{"formula": "CeAg₂Sc₂S₆", "sg": "C2/m", "xc": "r2SCAN shifted to the HSE06 gap", "index of refraction at 589 nm almost perpendicular to the ab-plane": 2.94, "n (λ = 589 nm, E at 7° to a)": 3.19, "nb(589 nm)": 3.23}
{"formula": "ScGaS3", "sg": "Pnma", "xc": "r2SCAN shifted to the HSE06 gap", "real part of the refractive index for E ∥ a at 589 nm": 2.46, "nb(589 nm)": 2.55, "refractive index along the c axis at 589 nm": 2.44}
{"formula": "NaAg₂SbS₄", "sg": "I-42m", "xc": "r2SCAN+rVV10 shifted to the HSE06 gap", "index of refraction at 589 nm for light polarized perpendicular to the c-axis": 2.81, "refractive index along the c axis at 589 nm": 2.82}
{"formula": "Ra₃Rh₂H₁₂", "sg": "P-3m1", "xc": "r2SCAN shifted to the HSE06 gap", "index of refraction at 589 nm for light polarized perpendicular to the c-axis": 2.06, "refractive index along the c axis at 589 nm": 2.05}
{"formula": "Ag₂PtBr₆", "sg": "R-3", "xc": "r2SCAN+rVV10 shifted to the HSE06 gap", "index of refraction at 589 nm for light polarized perpendicular to the c-axis": 3.14, "refractive index along the c axis at 589 nm": 2.96}
{"formula": "AgPdPtO₄", "sg": "Imma", "xc": "r2SCAN shifted to the HSE06 gap", "real part of the refractive index for E ∥ a at 589 nm": 3.60, "nb(589 nm)": 3.66, "refractive index along the c axis at 589 nm": 4.73}
{"formula": "Sc₂Br₃", "sg": "C2/m", "xc": "r2SCAN+rVV10 shifted to the HSE06 gap", "index of refraction at 589 nm for light polarized 31° from the c-axis": 1.44, "nb(589 nm)": 1.92, "n (λ = 589 nm, E at 12° to a)": 2.13}
{"formula": "K10PbHf3Mo12O48", "sg": "R-3", "xc": "r2SCAN shifted to the HSE06 gap", "index of refraction at 589 nm for light polarized perpendicular to the c-axis": 1.93, "refractive index along the c axis at 589 nm": 1.97}